Computed values

At the DFT-LDA level, As_Si (site 2 of 4) in SnSi2 in P2/m, #10 (substituted fraction x = 1/16) (remark: doubtful: it includes the strain energy of another functional's geometry) shows a substitution energy of 0.14 eV.

According to r²SCAN+D3(BJ)-ATM, Cu_Au in AlAuTa2 in Immm, #71 (substituted fraction x = 1/9) has a substitution energy of 0.73 eV.

At the r²SCAN+SOC level, Nb_Hf in TaTiHf2N in P4/mmm, #123 (substituted fraction x = 1/12) (remark: doubtful: it includes the strain energy of another functional's geometry) shows a substitution energy of 0.29 eV.

At the hybrid DFT (HSE06) level, Be_Ge in α-PbO2-type GeO2 (substituted fraction x = 1/16) (remark: doubtful: it includes the strain energy of another functional's geometry) shows a substitution energy of 3.84 eV.

At the r²SCAN+rVV10 level, Ga_Pt in Cr3Si-type PtV3 (substituted fraction x = 1/8) shows a substitution energy of 0.51 eV.

According to DFT (PBEsol), Cu_Ni in Ni2CaO5 in Pmmn, #59 (substituted fraction x = 1/8) (remark: doubtful) has a substitution energy of 0.57 eV.

At the DFT (r2SCAN) level, Pb_Ta (next to 4 N and 2 O) in TaNO in C2/m, #12 (substituted fraction x = 1/16) shows a substitution energy of 8.65 eV.

According to SCAN+rVV10, Cd_Ca in Pt3Sc2Ca in P4/mmm, #123 (substituted fraction x = 1/4) (remark: doubtful: it includes the strain energy of another functional's geometry) has a substitution energy of 1.17 eV.

At the DFT (r2SCAN) level, Si_Ga (8-fold site) in Ga3NiPt4Y2 in C222, #21 (substituted fraction x = 1/9) shows a substitution energy of -0.12 eV.

According to r²SCAN+rVV10, Mn_Ni in double perovskite WNiCa2O6 (substituted fraction x = 1/4) has a substitution energy of -1.56 eV.

At the DFT (PBEsol) level, Ga_Sn in Bi2SnHg in Fm-3m, #225 (substituted fraction x = 1/8) (remark: doubtful) shows a substitution energy of 0.08 eV.

At the hybrid DFT (HSE06) level, Rh_Ni in NiSi2 in Fm-3m, #225 (substituted fraction x = 1/8) shows a substitution energy of -1.03 eV.

According to r²SCAN+D3(BJ), S_Se (next to 1 Bi and 5 Sb) in Bi2Sb4Se3Te6 in P1, #1 (substituted fraction x = 1/6) has a substitution energy of -0.03 eV.

According to hybrid DFT (HSE06), Al_Mn (4-fold site) in Mn5CuS8 in I-4m2, #119 (substituted fraction x = 1/10) (remark: doubtful: it includes the strain energy of another functional's geometry) has a substitution energy of -0.72 eV.

At the N12 level, a vanadium atom occupying a tantalum lattice site (site 2 of 2) in W3Ta2S8Se2 in P1, #1 (substituted fraction x = 1/4) (remark: doubtful: it includes the strain energy of another functional's geometry) shows a substitution energy of 0.66 eV.

According to DFT (PBEsol), In_Al (5-fold site) in Al3Ga4CuLa2 in C222, #21 (substituted fraction x = 1/9) has a substitution energy of 0.39 eV.

At the r²SCAN+SOC level, Na_Ag (site 1 of 2) in BiAg3Se4 in I-42m, #121 (substituted fraction x = 1/12) (remark: doubtful: it includes the strain energy of another functional's geometry) shows a substitution energy of -1.57 eV.

According to DFT-LDA, Cu_Al (site 2 of 2) in Zr2Al4C5 in C2/m, #12 (substituted fraction x = 1/12) (remark: doubtful: it includes the strain energy of another functional's geometry) has a substitution energy of 2.97 eV.

At the DFT (PBEsol) level, Mo_W in WMnN2 in P63/mmc, #194 (substituted fraction x = 1/8) shows a substitution energy of -0.21 eV.

At the DFT (r2SCAN) level, Ge_Sb in ZnK2Cs2Sb2 in R-3m, #166 (substituted fraction x = 1/8) shows a substitution energy of 2.06 eV.

At the DFT-LDA level, P_S (site 4 of 5) in Mo3ZrS5Te3 in P3m1, #156 (substituted fraction x = 1/20) (remark: doubtful: it includes the strain energy of another functional's geometry) shows a substitution energy of 1.98 eV.

At the DFT (r2SCAN) level, Ga_Ge in Ti3Ge in I4/mmm, #139 (substituted fraction x = 1/9) shows a substitution energy of 0.24 eV.

According to hybrid DFT (HSE06), Ta_W in WMnBa2O6 in I4/mmm, #139 (substituted fraction x = 1/4) (remark: not the ground state; doubtful: it includes the strain energy of another functional's geometry) has a substitution energy of -1.45 eV.

At the r²SCAN+SOC level, Zr_Ta in W7Ta in P-4m2, #115 (substituted fraction x = 1/4) (remark: doubtful: it includes the strain energy of another functional's geometry) shows a substitution energy of 0.88 eV.